[ωB97M-V//r²SCAN+rVV10] non-crystalline SiO₂ with 4.1 surface OH per nm², reaction O-H* + O-SiMe2Cl* → (O)2SiMe2* + HCl (later ligand exchange; following O-H* + SiMe2Cl2 → O-SiMe2Cl* + HCl; the grafted Si is bonded to one O of the surface), surface cell area 1.45 nm² (remark: r2SCAN+rVV10 missed its lab check on barriers; one patch of a glass that a learned potential made): E_act = 1.31 eV, reverse barrier from the adsorbed products = 1.06 eV
[r²SCAN+rVV10] hydrogen-terminated germanium (110) with one Ge-H bond per top-layer atom, etch step (*Ge)(*GeH)2Ge(OH) + H2O(g) → (*Ge)(*GeH)Ge(OH)2 + *GeH2 (H2O breaking the Ge-Ge chain bond), 1.36 nm² supercell (remark: this method missed its lab check on barriers): activation energy from the adsorbed state = 2.05 eV, TS energy relative to isolated reactants = 1.69 eV, reverse barrier height = 0.85 eV
[rev-vdW-DF2//r²SCAN+rVV10] β-Si₃N₄(0001) surface with 6.0 NH₂/nm² and 6.0 NH/nm², reaction N-SiHCl2* + N → N-SiCl2* + NH (hydrogen abstraction by a radical; following N-H* + SiHCl3 → N-SiHCl2* + HCl; the grafted Si is bonded to one NH of the surface), 1.50 nm² surface cell (remark: not checked against measurements): activation energy from the adsorbed state = 0.26 eV, TS energy relative to isolated reactants = 0.13 eV, reverse barrier from the adsorbed products = 0.18 eV, maximum rise in energy from any state to a later one on the full reaction and desorption profile = 0.31 eV
[HSE06-D3(BJ)//r²SCAN+rVV10] hydrogen-terminated silicon (110) with one Si-H bond per top-layer atom, etch step H2O2(g) → H2O (near the surface, with no covalent bond to it) + O (on the site's own Si and its neighbour Si), with the surface's Si-Si (the named bond) parted (the first reaction of H2O2 near the Si-Si chain bond of (*Si)(*SiH)2Si(OH)), 1.25 nm² supercell (remark: r2SCAN+rVV10 missed its lab check on barriers; a structure isn't fully relaxed; another bond may react more easily): activation energy from the adsorbed state = 1.17 eV, TS energy relative to isolated reactants = 0.82 eV, reverse barrier height = 5.80 eV
[HSE06-D3(BJ)//r²SCAN+rVV10] otherwise H-covered InN(0001), reaction Ga(CH3)3(g) + NH2* → NH(Ga(CH3)2)* + CH4(g) (exchange with a surface group; the two bonds swap partners) at a surface In atom, H on three top atoms in four, a neighbouring In bears H, 1.30 nm² cell (remark: not checked against measurements; other bonds change too; the surface rearranged as it relaxed): activation energy relative to the initial point of the path = 2.13 eV, ETS relative to separated reactants = 0.38 eV, reverse barrier from the adsorbed products = 1.37 eV
[r²SCAN+rVV10] hydroxylated monoclinic HfO2(-111), with 2.3 terminal OH, 2.3 bridging OH and 2.3 H2O per nm², reaction O-H* + Hf(NEtMe)4 → O-Hf(NEtMe)3* + HNEtMe (first ligand exchange), 1.31 nm² cell (remark: this method missed its lab check on barriers; other bonds change too): activation energy from the adsorbed state = 0.07 eV